trigonal PdPtS₂ [P3̄m1, No. 164]
functional: r2SCAN
DOS near E_F (about ±0.2 eV): 0.380 states/eV per atom

monoclinic Cu₂PbO₂ [C2/c, No. 15]
functional: PBEsol
CBM effective mass: 0.39 m_e

tetragonal ordered CsSnCl₁.₅Br₁.₅ [P4̄m2, No. 115]
functional: PBE
cell length a: 5.758 angstrom
length of lattice vector c: 11.51 angstrom
density: 3.695 g/cm3
mean nearest-neighbour (NN) spacing: 3.091 angstrom

SnGe3Si2N8 [Pm], +3% biaxial strain in the (001) plane
functional: PBEsol
volume: 12.7 Å³ per atom

monoclinic MgSnGe₂As₄ [Cm, No. 8]
functional: r²SCAN+rVV10
remark: doubtful
DOS near E_F (about ±0.2 eV): 0.087 states/eV per atom

rhombohedral Ti₃TaCo₁₂ [R3̄m, No. 166]
functional: MACE-MPA-0 (machine-learned potential)
elastic stiffness constant C44: 71.76 GPa

PbMnCl₂I₂, two-dimensional crystal
functional: PBEsol
remark: doubtful
CBM effective mass: 2.09 m_e

tetragonal ZnV₂O₄ [I4₁/amd, No. 141], +2.4% [110] uniaxial strain, lateral dimensions fixed
functional: PET-OMat-S (machine-learned potential)
remark: doubtful
strain energy E_s: 4.118 meV/atom
σ (uniaxial, tension positive): 4.747 GPa